Relaxed structures from a DFT study of C on O's site next to a vacancy of O in HfO2 (Pca21); at a 4-fold site of O

They can include metastable forms, forms that only their symmetry keeps from distorting, and reference structures, such as a clean host or a free molecule. Many lattices were held, and may come from another functional. Learned potentials proposed many of the starting structures, and made any amorphous part.

A supercell with the defect (1 C, 32 Hf and 62 O atoms, charge -2), relaxed in r2SCAN:
95
Lattice="10.4922 0 0 0 5.0301 10.1176 5.2461 -10.0602 0" pbc="T T T"
Hf 8.008 -6.146 0.001
Hf 5.453 -3.883 0.016
O 6.629 -0.196 1.246
O 11.891 -5.224 1.266
O 4.049 -4.864 1.276
O 9.255 -4.82 1.278
O 1.393 -0.211 1.272
O 4.01 0.199 1.261
O 9.273 0.226 1.272
O 5.947 -7.878 1.811
O 11.17 -7.9 1.818
O 13.792 -7.193 1.842
O 11.191 -2.875 1.843
O 3.329 -2.177 1.812
O 8.569 -2.139 1.815
O 8.537 -7.168 1.911
O 5.973 -2.88 1.872
Hf 5.06 -6.206 2.537
Hf 10.305 -6.202 2.536
Hf 7.706 -3.869 2.501
Hf 12.944 -3.871 2.538
Hf 5.071 -1.179 2.518
Hf 10.317 -1.168 2.523
Hf 2.442 1.173 2.534
Hf 7.687 1.164 2.517
O 6.479 -5.228 3.741
O 11.709 -5.225 3.795
O 3.838 -4.842 3.81
O 9.099 -4.831 3.807
O 1.212 -0.191 3.799
O 6.47 -0.205 3.765
O 3.845 0.19 3.788
O 9.086 0.2 3.792
O 12.423 -7.9 4.324
O 12.421 -2.864 4.345
O 4.552 -2.164 4.344
O 9.803 -2.16 4.343
O 9.802 -7.187 4.362
O 15.059 -7.19 4.38
O 7.176 -2.882 4.392
O 1.925 2.149 4.375
Hf 8.05 -6.204 5.055
Hf 13.292 -6.227 5.096
Hf 5.432 -3.855 5.061
Hf 10.663 -3.862 5.062
Hf 2.807 -1.175 5.077
Hf 8.045 -1.178 5.06
Hf 5.428 1.163 5.053
Hf 10.655 1.158 5.08
O 6.647 -5.234 6.301
O 11.91 -5.2 6.316
O 9.281 -4.846 6.326
O 14.527 -4.825 6.324
O 6.633 -0.195 6.266
O 11.896 -0.195 6.324
O 4.022 0.225 6.325
O 9.271 0.163 6.321
O 5.958 2.196 6.814
O 5.94 -2.882 6.904
O 11.182 -2.861 6.873
O 3.293 -2.159 6.859
O 8.573 -2.178 6.87
O 0.694 2.143 6.9
O 3.31 2.874 6.882
O 8.574 2.875 6.889
Hf 10.332 -6.217 7.597
Hf 15.544 -6.221 7.583
Hf 7.685 -3.852 7.599
Hf 12.951 -3.839 7.585
Hf 10.317 -1.165 7.601
Hf 5.127 -1.121 7.646
Hf 2.464 1.161 7.59
Hf 7.63 1.089 7.677
O 6.473 -5.257 8.837
O 11.696 -5.179 8.834
O 9.09 -4.829 8.846
O 14.335 -4.839 8.841
O 11.729 -0.211 8.855
O 3.791 0.178 8.864
O 9.185 0.256 8.86
C 6.5 -0.225 8.961
O 12.396 -2.865 9.414
O 4.487 -2.232 9.405
O 9.788 -2.155 9.396
O 1.923 2.154 9.419
O 7.13 2.302 9.362
O 4.526 2.883 9.384
O 9.814 2.894 9.442
O 7.209 -2.955 9.473
Hf 5.438 -3.863 10.102
Hf 10.64 -3.849 10.099
Hf 13.293 -1.182 10.116
Hf 10.674 1.169 10.111
Hf 2.802 3.858 10.101
Hf 8.046 3.887 10.11

A supercell with the defect (1 C, 32 Hf and 62 O atoms, charge -2), relaxed in HSE06:
95
Lattice="10.4922 0 0 0 5.0301 10.1176 5.2461 -10.0602 0" pbc="T T T"
Hf 13.293 -6.216 0.005
Hf 8.003 -6.142 0.001
Hf 5.457 -3.881 0.022
Hf 8.047 -1.148 0.002
O 6.643 -0.184 1.25
O 11.902 -5.213 1.267
O 4.06 -4.874 1.279
O 9.264 -4.829 1.282
O 1.406 -0.199 1.277
O 4.023 0.188 1.265
O 9.284 0.214 1.277
O 5.953 -7.869 1.804
O 11.179 -7.888 1.806
O 13.801 -7.204 1.829
O 11.199 -2.863 1.829
O 3.336 -2.187 1.803
O 8.579 -2.151 1.805
O 8.547 -7.181 1.897
O 5.982 -2.869 1.863
Hf 5.059 -6.209 2.546
Hf 10.301 -6.207 2.543
Hf 7.706 -3.866 2.507
Hf 12.942 -3.867 2.545
Hf 5.071 -1.182 2.526
Hf 10.318 -1.172 2.531
Hf 2.443 1.179 2.542
Hf 7.687 1.168 2.526
O 6.464 -5.215 3.749
O 11.693 -5.212 3.795
O 3.824 -4.854 3.812
O 9.084 -4.843 3.811
O 1.198 -0.179 3.803
O 6.455 -0.191 3.767
O 3.832 0.179 3.792
O 9.071 0.188 3.796
O 12.413 -7.888 4.314
O 12.411 -2.853 4.333
O 4.544 -2.174 4.333
O 9.794 -2.172 4.332
O 9.794 -7.198 4.351
O 15.049 -7.203 4.368
O 7.167 -2.87 4.381
O 1.917 2.161 4.364
Hf 8.05 -6.207 5.065
Hf 13.293 -6.232 5.105
Hf 10.662 -3.86 5.069
Hf 5.434 -3.85 5.071
Hf 2.807 -1.181 5.083
Hf 8.045 -1.182 5.069
Hf 5.428 1.167 5.062
Hf 10.655 1.161 5.087
O 6.663 -5.22 6.307
O 11.924 -5.19 6.318
O 9.295 -4.858 6.33
O 14.541 -4.836 6.328
O 6.648 -0.181 6.267
O 11.91 -0.184 6.327
O 9.288 0.149 6.323
O 4.035 0.213 6.329
O 3.299 -2.174 6.843
O 5.965 2.206 6.807
O 5.949 -2.87 6.894
O 11.19 -2.852 6.862
O 8.58 -2.187 6.862
O 0.703 2.154 6.887
O 3.319 2.863 6.872
O 8.586 2.867 6.877
Hf 10.332 -6.221 7.607
Hf 15.544 -6.225 7.592
Hf 7.684 -3.846 7.611
Hf 12.951 -3.836 7.592
Hf 10.319 -1.17 7.608
Hf 2.465 1.163 7.597
Hf 5.129 -1.124 7.657
Hf 7.629 1.091 7.687
O 6.459 -5.245 8.844
O 11.681 -5.167 8.837
O 14.321 -4.85 8.846
O 9.076 -4.841 8.852
O 11.719 -0.202 8.857
O 3.781 0.165 8.865
O 9.179 0.248 8.864
C 6.496 -0.217 8.961
O 12.386 -2.853 9.401
O 4.48 -2.241 9.393
O 9.777 -2.166 9.384
O 1.914 2.163 9.407
O 7.123 2.313 9.352
O 4.516 2.872 9.375
O 9.805 2.883 9.431
O 7.197 -2.944 9.463
Hf 5.438 -3.857 10.112
Hf 10.639 -3.844 10.106
Hf 10.674 1.171 10.116
Hf 2.8 3.854 10.11

A supercell with the defect (1 C, 32 Hf and 62 O atoms, charge -2), relaxed in PBEsol:
95
Lattice="10.4922 0 0 0 5.0301 10.1176 5.2461 -10.0602 0" pbc="T T T"
Hf 5.453 -3.884 0.013
O 6.627 -0.199 1.25
O 11.888 -5.226 1.27
O 4.046 -4.861 1.28
O 9.254 -4.816 1.283
O 1.391 -0.212 1.276
O 4.009 0.202 1.266
O 9.271 0.228 1.276
O 5.948 -7.88 1.81
O 11.17 -7.902 1.815
O 13.792 -7.192 1.839
O 11.192 -2.875 1.841
O 3.329 -2.175 1.811
O 8.57 -2.138 1.812
O 8.534 -7.164 1.91
O 5.973 -2.884 1.871
Hf 5.057 -6.207 2.533
Hf 10.304 -6.201 2.534
Hf 7.708 -3.867 2.5
Hf 12.943 -3.872 2.536
Hf 5.069 -1.18 2.516
Hf 10.316 -1.166 2.52
Hf 2.441 1.173 2.533
Hf 7.685 1.162 2.514
O 6.481 -5.231 3.742
O 11.71 -5.227 3.799
O 3.839 -4.842 3.814
O 9.1 -4.829 3.812
O 1.214 -0.193 3.804
O 6.472 -0.207 3.769
O 3.847 0.19 3.792
O 9.087 0.202 3.797
O 12.423 -7.901 4.32
O 12.421 -2.866 4.344
O 4.551 -2.164 4.341
O 9.802 -2.159 4.339
O 9.802 -7.185 4.359
O 15.061 -7.188 4.38
O 7.178 -2.885 4.389
O 1.926 2.146 4.374
Hf 5.429 1.162 5.049
Hf 8.05 -6.203 5.052
Hf 13.293 -6.228 5.095
Hf 5.434 -3.859 5.056
Hf 10.664 -3.863 5.059
Hf 2.808 -1.175 5.074
Hf 8.046 -1.177 5.058
Hf 10.656 1.157 5.079
O 6.646 -5.235 6.305
O 11.908 -5.202 6.32
O 9.279 -4.845 6.33
O 14.525 -4.823 6.328
O 6.63 -0.197 6.27
O 11.894 -0.197 6.329
O 4.021 0.227 6.328
O 9.268 0.165 6.327
O 5.959 2.193 6.81
O 5.94 -2.881 6.899
O 11.184 -2.862 6.871
O 3.294 -2.155 6.86
O 8.575 -2.177 6.866
O 0.695 2.141 6.898
O 3.311 2.876 6.88
O 8.573 2.875 6.889
Hf 10.332 -6.217 7.594
Hf 15.542 -6.22 7.581
Hf 7.683 -3.852 7.596
Hf 12.95 -3.839 7.582
Hf 10.316 -1.165 7.598
Hf 5.125 -1.12 7.641
Hf 2.463 1.16 7.588
Hf 7.626 1.083 7.677
O 6.475 -5.258 8.841
O 11.699 -5.182 8.837
O 9.092 -4.826 8.849
O 14.338 -4.835 8.845
O 11.732 -0.213 8.859
O 3.797 0.184 8.869
O 9.185 0.256 8.865
C 6.502 -0.229 8.964
O 12.397 -2.867 9.411
O 4.49 -2.227 9.404
O 9.789 -2.154 9.394
O 1.923 2.153 9.417
O 7.125 2.3 9.357
O 4.527 2.886 9.384
O 9.813 2.895 9.439
O 7.208 -2.953 9.47
Hf 5.441 -3.863 10.099
Hf 10.643 -3.851 10.096
Hf 13.296 -1.182 10.113
Hf 8.016 -1.117 10.116
Hf 10.678 1.168 10.11
Hf 2.804 3.861 10.1
Hf 8.047 3.887 10.106

A supercell with the defect (1 C, 32 Hf and 62 O atoms, charge -2), relaxed in RPBE:
95
Lattice="10.4922 0 0 0 5.0301 10.1176 5.2461 -10.0602 0" pbc="T T T"
Hf 7.997 -6.145 0.007
Hf 5.461 -3.894 0.006
O 6.612 -0.211 1.241
O 11.875 -5.239 1.26
O 4.033 -4.845 1.266
O 9.24 -4.803 1.268
O 1.377 -0.227 1.263
O 3.993 0.221 1.256
O 9.258 0.244 1.264
O 5.939 -7.89 1.818
O 11.152 -7.918 1.837
O 3.313 -2.156 1.831
O 8.551 -2.119 1.837
O 13.779 -7.17 1.861
O 8.51 -7.136 1.946
O 5.952 -2.904 1.892
O 11.176 -2.893 1.864
Hf 5.073 -6.195 2.509
Hf 10.307 -6.195 2.526
Hf 7.702 -3.877 2.483
Hf 12.946 -3.873 2.527
Hf 5.071 -1.176 2.508
Hf 10.315 -1.165 2.512
Hf 2.442 1.17 2.525
Hf 7.688 1.165 2.506
O 6.503 -5.248 3.724
O 11.731 -5.243 3.789
O 3.862 -4.824 3.798
O 9.119 -4.81 3.797
O 1.231 -0.205 3.791
O 6.489 -0.223 3.76
O 3.864 0.206 3.78
O 9.104 0.219 3.785
O 7.194 2.141 4.341
O 9.822 -7.166 4.382
O 15.083 -7.166 4.392
O 7.195 -2.905 4.407
O 12.439 -2.883 4.365
O 4.568 -2.143 4.363
O 9.821 -2.138 4.363
O 1.943 2.126 4.397
Hf 8.051 -6.201 5.039
Hf 5.433 -3.86 5.046
Hf 8.046 -1.176 5.047
Hf 5.431 1.16 5.042
Hf 13.298 -6.224 5.08
Hf 10.665 -3.864 5.052
Hf 2.808 -1.17 5.068
Hf 10.653 1.157 5.071
O 6.627 -5.253 6.289
O 11.891 -5.218 6.309
O 9.261 -4.83 6.318
O 14.507 -4.808 6.313
O 6.615 -0.217 6.262
O 11.875 -0.213 6.319
O 4.006 0.242 6.316
O 9.248 0.182 6.318
O 5.944 2.174 6.832
O 5.921 -2.902 6.92
O 11.165 -2.881 6.895
O 8.558 -2.161 6.884
O 3.278 -2.135 6.883
O 11.169 2.123 6.92
O 3.293 2.894 6.901
O 8.556 2.888 6.905
Hf 10.331 -6.215 7.585
Hf 15.541 -6.218 7.57
Hf 7.683 -3.856 7.584
Hf 12.949 -3.842 7.572
Hf 10.309 -1.162 7.595
Hf 5.127 -1.119 7.634
Hf 2.462 1.158 7.58
Hf 7.628 1.079 7.668
O 6.491 -5.273 8.826
O 11.716 -5.2 8.829
O 9.108 -4.813 8.836
O 14.353 -4.821 8.832
O 11.742 -0.226 8.849
O 3.808 0.197 8.859
O 9.19 0.268 8.856
C 6.505 -0.242 8.954
O 12.412 -2.886 9.433
O 4.502 -2.214 9.426
O 9.8 -2.134 9.422
O 1.94 2.137 9.439
O 7.15 2.274 9.389
O 4.547 2.9 9.405
O 7.226 -2.968 9.489
O 9.83 2.914 9.46
Hf 5.442 -3.868 10.087
Hf 10.641 -3.85 10.087
Hf 13.294 -1.179 10.105
Hf 10.676 1.169 10.103
Hf 2.806 3.862 10.09
Hf 8.047 3.893 10.099
